First-principles data

gas-phase dissociative electron attachment e⁻ + ZrMe2 → ZrMe + CH3⁻
functional: PBE0-D3(BJ)//ωB97X-D3(BJ)
remark: not checked against measurements; a ground state's spin is unsure
thermochemical threshold energy at 0 K: 3.14 eV

gas-phase reaction Ge(dmap)2 + H2O → Ge(OH)(dmap) + Hdmap, dmap: 1-dimethylamino-2-propoxo
functional: CCSD(T)//PBE0-D3(BJ)
remark: not checked against measurements
reaction enthalpy at 298 K: 27.7 kJ/mol

Al(N(CH3)2)Cp adsorbed on Al-terminated RuAl(100)
functional: rev-vdW-DF2
net Bader charge on the adsorbate: 0.14 e
work function change on adsorption (one adsorbate per 1.07 nm²): -0.42 eV
highest harmonic wavenumber of the adsorbate: 3135 cm-1

Σ9 CSL boundary in fcc Rh (asymmetric tilt, (111)/(1̄1̄5) planes, [11̄0] axis)
functional: r²SCAN
shortest Rh-Rh distance: 2.49 Å

initially bare Pd(111), after adsorbing 1.3 H per nm², removal of one surface atom as Pd(g), 0.79 nm² cell
functional: RPBE//r2SCAN+rVV10
remark: not checked against measurements; an upper bound; its electronic state is in doubt; r2SCAN+rVV10's magnetism here may be an artefact
removal energy (at the easiest site found, with any ligands taken from the surface): 3.93 eV

amorphous SrTiO3, reaction Ti-O + H2O → Ti-OH + H-O of one molecule with one Ti-O bond, at one 1.8 Å bond picked for a low transition state, with the attacked Ti bonded to 5 O, and the leaving O to 1 Ti and 3 Sr at angles of 100°, 100° and 106° to the bond, with the molecule beside it, before it reacts
functional: r2SCAN+rVV10
remark: a learned potential made the glass; other bonds change too
distance from the attacked Ti to the leaving O: 1.83 Å
distance from the attacked Ti to the molecule's O: 3.05 Å
distance from the molecule's O to the transferred H: 1.00 Å
distance from the leaving O to the transferred H: 1.59 Å

one Ag atom on free-standing pristine graphene, at 2% biaxial tension, where it lands
functional: r2SCAN+rVV10
Bader charge of Ag: 0.02 e
Hirshfeld moment of Ag: 0.85 μB
net spin moment: 1 μB
shortest Ag-C distance: 2.69 Å

amorphous SiO₂ after drying, with 1.4 free OH/nm² and exposed, strained Si centers, surface Si atom (bonded to 3 O, and to Br of the adsorbate; 1.5 Å below the adsorbate-free surface's top heavy atom) beside reacted HfBr4 (split into Br3Hf (on O and Si) and Br (on Si)), coverage 0.69 per nm²
functional: HSE06 ΔSCF on r2SCAN+rVV10 geometries
remark: its lab check passed, but had no case like this; one small patch, and a learned potential made the glass; the surface is metastable, as it has a lower form; other products may be lower
core-level Si 2p3/2 binding energy (from the vacuum level of the adsorbate-free surface, calibrated to one measured line): 109.55 eV
core-level Si 2p3/2 binding-energy shift (relative to the substrate's own line): 0.70 eV

low-density a-InGaZnO₄ (ρ = 4.75 g/cm³), O atom (neighbours Ga at 1.90 Å (which has 4 O), Zn at 2.00 Å (4 O), In at 2.21 Å (5 O), In at 2.51 Å (5 O); 2.5 Å from the defect) at interstitial H (charge -1; as H on metal; nearest metals Ga at 1.6 Å, Ga at 2.0 Å, Ga at 2.8 Å, Zn at 3.3 Å and In at 3.4 Å)
functional: r2SCAN ΔSCF
remark: not checked against measurements; a learned potential made the glass; usually not the lowest form at this charge; without the cell's charged background, about 0.2 eV higher per unit of positive charge
core-level O 1s binding-energy shift (relative to its element's mean in the defect-free film): -0.10 eV

indium monoantimonide-I, substitutional tin impurity at the antimony site (Sn_Sb), with the pure elements as reservoirs
functional: r2SCAN+rVV10 with HSE06 band edges
remark: an unsure finite-size correction; not checked against measurements
formation energy with Fermi level in mid gap: 0.94 eV
most stable charge with Fermi level in mid gap: -1 e

Hf₂Si₂O₅N₂ in the amorphous state, reaction Si-N + HF → Si-F + H-N of one molecule with one Si-N bond, lowest found in a search over such bonds
functional: r2SCAN+rVV10
remark: this method missed its lab check on reaction energies; a learned potential made the glass; the search is unsure in glasses with a metal
reaction energy (from the free gas and the empty glass, negative if favourable): -2.62 eV

4H-carborundum, substitutional ruthenium impurity at the carbon site (Ru_C), on the 2a site with 4 Si neighbours at a mean 1.89 Å
functional: DD-RSH-CAM
remark: less sure for a partly filled d or f shell; a charge may not be stable
transition level above valence band (0/-1): 3.01 eV
transition level below conduction band (0/-1): 0.32 eV
transition level above valence band (-1/-2): 3.05 eV
transition level below conduction band (-1/-2): 0.29 eV

rock salt Zn0.67Mg0.33O with uncompensated vacancies on 2.08% of the O sites, stress-free, one quasi-random Zn32Mg16O47 cell
functional: r2SCAN+rVV10
mean Bader charge of Zn: 1.28 e
mean Bader charge of Mg: 1.75 e
mean Bader charge of O: -1.47 e

Al(C2H5)F adsorbed on Al/Ni-terminated NiAl(110)
functional: rev-vdW-DF2
shortest bond from adsorbate Al to surface Ni: 2.46 Å
shortest bond from adsorbate Al to surface Al: 2.75 Å
shortest bond from adsorbate F to surface Al: 1.93 Å
Al-C bond length within the adsorbate: 1.96 Å
C-H bond length within the adsorbate: 1.10 Å
C-C bond length within the adsorbate: 1.53 Å

dissociative electron ionisation of an isolated CFClBrI molecule giving neutral CClBrI, F⁺ and 2 outgoing electrons
functional: PBE0-D3(BJ)//ωB97X-D3(BJ)
thermochemical threshold energy at 0 K: 21.66 eV

In-Ga-Zn oxide (amorphous, 2:1:1 metal atomic ratio), O atom (bonded to 3 In and 1 Ga; 2.75 Å from the defect) at an O vacancy holding one H (charge +1; as H on metal; the missing O was bonded to 1 In and 2 Ga; nearest metals Ga at 1.8 Å, In at 2.0 Å, Ga at 2.7 Å, Zn at 3.2 Å and In at 3.3 Å)
functional: r²SCAN
remark: not checked against measurements; a learned potential made the glass; without the cell's charged background, about 0.2 eV higher per unit of positive charge; with the core hole its sign may differ
initial-state O 1s binding-energy shift (relative to its element's mean in the defect-free film): 0.51 eV
initial-state O 1s binding-energy shift (relative to the same atom without the defect): 0.06 eV

a 6-atom Pt cluster on Si(111), with one CH3 on each top Si atom, unreacted with the surface
functional: r2SCAN+rVV10
remark: this method missed its lab check; may include a change of the surface itself; a larger cell may hold a lower, longer shape; rests on an intact structure that is metastable against reacting with the surface
energy of the heaped or upright form less the flat-lying form: -0.50 eV

silver cluster (n = 2) on a bare TiC(100) substrate, lowest form found, unreacted with the surface
functional: PBEsol
remark: the same calculation in r2SCAN+rVV10 missed its lab check
binding energy per atom against isolated adatoms (positive if bound): 0.24 eV
energy to detach one atom as an isolated adatom: 0.47 eV
energy per atom relative to the bulk metal: 1.04 eV
binding energy per atom against free atoms (positive if bound): 2.05 eV

additional O atom in a-Ir₄₅Ta₅₅, mean over cells
functional: r2SCAN on a learned potential's geometries
remark: a learned potential made the glass; too high, as those sites weren't relaxed in DFT
median energy of its other sites above the most stable: 2.24 eV

hexagonal Ti₂AlC in P6₃/mmc, H bound to the Ti vacancy, H next to 3 Ti, one Al atom moved from its own site to a site of Ti, including the vacancy's formation, H taken from H2 gas, removed Ti referred to the pure element
functional: r2SCAN+rVV10 on rescaled r2SCAN geometries
remark: not checked against measurements
solution energy (without zero-point energy): 3.49 eV
solution energy (with zero-point energy from r2SCAN): 3.55 eV

Mo + Pd system (two neutral atoms in free space), lowest electronic state found
functional: scalar-relativistic r2SCAN
highest occupied orbital energy (1.3 Å apart): -3.69 eV
highest occupied orbital energy (1.4 Å apart): -3.75 eV
highest occupied orbital energy (1.5 Å apart): -3.81 eV
highest occupied orbital energy (1.6 Å apart): -3.99 eV
highest occupied orbital energy (1.8 Å apart): -3.65 eV
highest occupied orbital energy (2 Å apart): -4.11 eV

an isolated pair of neutral Mo and Au atoms, lowest electronic state found
functional: scalar-relativistic r2SCAN
highest occupied orbital energy (0.35 Å apart): -2.22 eV
highest occupied orbital energy (0.4 Å apart): -3.15 eV
highest occupied orbital energy (0.45 Å apart): -3.32 eV
highest occupied orbital energy (0.5 Å apart): -3.22 eV
highest occupied orbital energy (0.6 Å apart): -3.32 eV
highest occupied orbital energy (0.7 Å apart): -4.40 eV

zinc blende aluminium arsenide in F4̄3m, substitutional silicon impurity at the aluminum site (Si_Al), charge +1, no free-carrier scattering, 1e20 defects/cm³
functional: r2SCAN + T-matrix and Boltzmann transport
remark: this method missed its lab check on dopants that give free carriers; the defect's scattering is probably a little low
lattice thermal conductivity at 200 K: 115 W/(m K)
lattice thermal conductivity at 400 K: 55.6 W/(m K)
lattice thermal conductivity at 600 K: 35.3 W/(m K)

Ir(Me-amd)(CO) + SiH₄ → IrH(Me-amd)(SiH₃)(CO) (oxidative addition, gas phase), Me-amd: N,N'-dimethylacetamidinate
functional: ωB97M-V//ωB97X-D3(BJ)
remark: this method missed its lab check on transition metals' reaction enthalpies
reaction enthalpy at 298 K: -234.7 kJ/mol
Gibbs energy of reaction at 100 °C and 1 bar: -178.2 kJ/mol
Gibbs energy of reaction at 200 °C and 1 bar: -162.6 kJ/mol
Gibbs energy of reaction at 300 °C and 1 bar: -147.3 kJ/mol
Gibbs energy of reaction at 400 °C and 1 bar: -132.1 kJ/mol

bare ruthenium(0001), tricarbonyl(trimethylenemethane)ruthenium adsorbed on a full inhibitor layer of butylphosphonic acid (bound by BuPO3H2 → PC4H10O3* + ½ H2; 5.7 per nm²), less one molecule per cell,, 1.57 nm² cell, gas at 10 Pa
functional: transition-state theory on optB88-vdW//r2SCAN+rVV10
remark: not checked against measurements; the reference layer relaxed to a lower form; with estimated vibrations
log10 of the equilibrium fractional coverage by the intact molecule, ignoring reactions (250 °C): -8.6

SiBr₂Cl₂(ads) → SiBr₂Cl(ads) + Cl(ads) on tetragonal MoSi₂(110) (Mo/Si termination)
functional: harmonic transition-state theory on optB88-vdW//rev-vdW-DF2
remark: the same calculation in rev-vdW-DF2 missed its lab check on barriers; the barrier may be too low, as DFT didn't follow the whole path
log10 of the forward rate constant in s⁻¹ (200 °C): 8.8
log10 of the forward rate constant in s⁻¹ (300 °C): 9.4
log10 of the forward rate constant in s⁻¹ (400 °C): 9.9
log10 of the backward rate constant in s⁻¹ (300 °C, per site at unit coverages): 4.2
log10 of the reaction probability per collision from the gas (300 °C): 0.0

Σ59 (553)[1-10] symmetric tilt grain boundary in fluorite CoSi2
functional: PBEsol
remark: not checked against measurements; may include another fault beside the boundary; a lower structure may exist; may depend on the cell's size
work of separation: 2.85 J/m²

HfZrO4 in P-1, La on Hf's site, an ordered alloy
functional: DD-RSH-CAM
remark: less sure for a partly filled d or f shell; this method missed its lab check
transition level above valence band (+1/-1): 1.60 eV
transition level below conduction band (+1/-1): 4.92 eV

bare Mo(110), O atom (bonded to H and C, and to 2 Mo of the surface) of intact adsorbed iPrOH, coverage 0.89 per nm²
functional: RPBE ΔSCF on r2SCAN+rVV10 geometries
core-level O 1s binding energy (from the Fermi level, calibrated to one measured line): 533.68 eV

m-ZrO₂(1̄11) hydroxylated with 4.5 bridging OH nm⁻², MoO2Cl2 adsorbed on a full inhibitor layer of butanal (bound by butanal + H* → C4H9O*; 3.0 per nm²), 1.33 nm² cell
functional: optB88-vdW//r2SCAN+rVV10
remark: not checked against measurements; it binds more strongly between the inhibitors
molecular adsorption energy (negative if bound): -1.30 eV

the gas-phase ion-pair formation e⁻ + Nb(NtBu)H2 → NbH2⁻ + NtBu⁺ (rearranged) + e⁻
functional: PBE0-D3(BJ)//ωB97X-D3(BJ)
remark: not checked against measurements; the double hybrid and the other functionals disagree
thermochemical threshold energy at 0 K: 10.36 eV

gaseous Lu(OH), name: hydroxolutetium
functional: ωB97M-V//ωB97X-D3(BJ)
remark: not checked against measurements
vertical ionization energy: 6.80 eV
adiabatic ionization energy: 6.77 eV